Simulation summary

r²SCAN run on SrPd2SbAs in I4/mmm, No. 139 finished: mean Bader effective charge Q_B of Sr = 1.45 e, mean Bader effective charge Q_B of Pd = -0.48 e, mean Bader effective charge Q_B of Sb = -0.22 e, mean Bader effective charge Q_B of As = -0.27 e